Calculated properties

1. Nb4Pd5 [I4/mmm], neutral Pd vacancy (next to 6 Nb and 6 Pd), 27-atom cell: r2SCAN+SOC mean density of states in a window of roughly ±0.4 eV centred on EF 0.784 states/eV per atom
2. Zr4Co7Ge6 [Im-3m]: LDA mean density of states in a window of roughly ±0.4 eV centred on EF 0.574 states/eV per atom
3. TaCo2 [Fd-3m], vanadium atom occupying a Ta lattice site, substituted fraction x = 1/8: HSE06 mean density of states in a window of roughly ±0.4 eV centred on EF 0.676 states/eV per atom, degree of spin polarisation around EF 3.14 %, net spin magnetisation per cell 32.69 μ_B, maximum local spin moment 2.167 μ_B
4. Zr3Ta5C8 [C2/m], neutral Zr vacancy (site 2 of 2), 48-atom cell: HISS mean density of states in a window of roughly ±0.4 eV centred on EF 0.197 states/eV per atom
5. FePt2Ni [P4/mmm]: HSE03 (remark: doubtful: the run may have ended in a false, metastable or unconverged electronic or spin state) mean density of states in a window of roughly ±0.4 eV centred on EF 0.369 states/eV per atom, degree of spin polarisation around EF -52.10 %
6. NiSi2 [Fm-3m], V substituting for Si, 3.85% V: PBEsol mean density of states in a window of roughly ±0.4 eV centred on EF 0.351 states/eV per atom, degree of spin polarisation around EF 7.96 %, net spin magnetisation per cell 1.382 μ_B, maximum local spin moment 0.930 μ_B
7. Ta2AlC MAX phase [P63/mmc], Zr substituting for Ta, 6.25% Zr: HSE06 mean density of states in a window of roughly ±0.4 eV centred on EF 0.247 states/eV per atom
8. TiMo3N4 [P63/mmc], S_N (next to 6 Mo), substituted fraction x = 1/16: PBEsol mean density of states in a window of roughly ±0.4 eV centred on EF 0.482 states/eV per atom
9. CoNi5Cu4 [P4/mmm], Zn_Cu (site 2 of 2), dopant: Zn, 12.5%: PBEsol mean density of states in a window of roughly ±0.4 eV centred on EF 1.173 states/eV per atom, degree of spin polarisation around EF -21.25 %, net spin magnetisation per cell 5.516 μ_B, maximum local spin moment 1.704 μ_B
10. Ga5Al3N5P3 [P3m1], In substituting for Ga (site 4 of 5), 1 in 15: HSE06 mean density of states in a window of roughly ±0.4 eV centred on EF 0.042 states/eV per atom
11. MgCu8In3 [P3m1], Si_In (next to 12 Cu, 3 In and 1 Mg), substituted fraction x = 1/9: HISS mean density of states in a window of roughly ±0.4 eV centred on EF 0.159 states/eV per atom
12. MgY4Zn2Al [R-3m], La substituting for Y (14-fold site), 1 in 16: r2SCAN-L mean density of states in a window of roughly ±0.4 eV centred on EF 0.829 states/eV per atom